Relaxed structures from a DFT study of the aqueous equilibrium [Pt(C2H4NO2)(H2O)2]⁺ ⇌ [Pt(C2H4NO2)(OH)(H2O)] + H⁺; ligand, in any protonation state: glycinate

They can include metastable forms and fragments. Learned potentials proposed many of the starting structures.

A dissolved species (2 C, 7 H, 1 N, 4 O and 1 Pt atoms, singlet), relaxed in B3LYP-D4 in a continuum of water:
15
pbc="F F F"
Pt -0.554 -0.689 0.24
N 1.26 0.202 0.293
C 1.148 1.609 -0.178
C -0.062 1.796 -1.085
O -0.976 0.878 -1.02
O -0.159 2.797 -1.8
H 1.671 0.17 1.231
H 1.899 -0.322 -0.317
H 2.066 1.925 -0.692
H 0.999 2.26 0.697
O -2.468 -1.545 0.156
O -0.133 -2.172 1.52
H -2.756 -1.747 -0.752
H -2.439 -2.402 0.622
H 0.504 -2.76 1.085

A dissolved species (2 C, 9 H, 1 N, 5 O and 1 Pt atoms, singlet), relaxed in B3LYP-D4 in a continuum of water:
18
pbc="F F F"
Pt -0.005 1.1 0.339
N -0.964 -0.684 0.172
C -0.169 -1.927 0.339
C 0.753 -2.284 -0.833
O 0.76 -1.55 -1.871
O 1.428 -3.326 -0.691
H -1.697 -0.687 0.891
H -1.462 -0.722 -0.725
H -0.866 -2.772 0.466
H 0.428 -1.848 1.257
O 0.994 2.932 0.561
O -0.512 1.233 2.259
O 0.634 0.974 -1.646
H -1.478 1.305 2.304
H -0.015 1.363 -2.256
H 0.745 3.348 1.407
H 0.665 -0.031 -1.843
H 0.761 3.577 -0.13

A dissolved species (2 C, 7 H, 1 N, 4 O and 1 Pt atoms, singlet), relaxed in B3LYP-D4 in a continuum of water:
15
pbc="F F F"
Pt -0.893 -0.287 0.067
N 0.726 -0.027 -1.116
C 1.779 0.723 -0.378
C 1.177 1.567 0.74
O -0.022 1.249 1.116
O 1.835 2.469 1.267
H 1.098 -0.918 -1.461
H 0.436 0.501 -1.947
H 2.365 1.351 -1.062
H 2.458 -0.001 0.095
O -1.749 -1.748 -1.004
O -2.574 -0.462 1.309
H -3.08 -1.246 1.019
H -1.212 -2.546 -0.885
H -2.343 -0.626 2.241

A dissolved species (2 C, 7 H, 1 N, 4 O and 1 Pt atoms, singlet), relaxed in B3LYP-D4 in a continuum of water:
15
pbc="F F F"
Pt -0.569 -0.765 -0.221
N 0.289 1.104 -0.454
C 1.112 1.403 0.745
C 1.52 0.132 1.475
O 0.844 -0.946 1.188
O 2.415 0.142 2.32
H 0.881 1.1 -1.291
H -0.404 1.845 -0.599
H 0.508 1.993 1.452
H 2.003 1.989 0.485
O -1.35 -2.604 0.043
O -2.057 -0.555 -1.663
H -1.695 -0.443 -2.561
H -0.896 -3.033 0.782
H -2.602 -1.363 -1.699

A dissolved species with 12 outer waters (2 C, 31 H, 1 N, 16 O and 1 Pt atoms, singlet), relaxed in B3LYP-D4 in a continuum of water:
51
pbc="F F F"
Pt 0.421 0.182 0.883
N 1.822 0.115 -0.575
C 3.045 0.841 -0.149
C 2.757 1.814 0.984
O 1.642 1.64 1.628
O 3.566 2.695 1.29
H 2.055 -0.852 -0.82
H 1.416 0.542 -1.432
H 3.5 1.375 -0.994
H 3.782 0.119 0.234
O -0.795 -1.185 0.047
O -0.961 0.355 2.447
H -1.863 0.333 2.073
H -0.585 -2.087 0.362
H -0.882 -0.454 3.047
O -0.555 -1.758 3.95
H 0.168 -2.193 3.429
H -1.292 -2.389 3.941
O 0.507 0.992 -2.983
H 0.068 0.111 -2.979
H -0.234 1.603 -2.755
O -1.794 2.436 -2.409
H -2.386 1.665 -2.55
H -1.917 2.635 -1.449
O -0.161 -3.945 0.469
H -0.875 -4.504 0.808
H -0.177 -4.054 -0.517
O -0.316 -4.058 -2.26
H 0.516 -4.239 -2.723
H -0.543 -3.121 -2.489
O -3.105 -0.02 0.371
H -2.289 -0.602 0.268
H -3.776 -0.558 0.817
O -0.899 -1.393 -2.567
H -0.816 -1.288 -1.569
H -1.803 -1.064 -2.745
O 1.473 -2.684 2.327
H 0.977 -3.202 1.654
H 1.539 -1.797 1.92
O -3.345 0.074 -2.416
H -3.413 0.036 -1.433
H -4.253 -0.001 -2.746
O -2.377 2.755 0.274
H -2.605 1.822 0.459
H -1.636 2.99 0.879
O -0.275 3.68 1.861
H 0.457 3.028 1.861
H -0.517 3.778 2.794
O 5.917 3.069 -0.141
H 5.751 3.826 -0.721
H 5.069 2.937 0.343
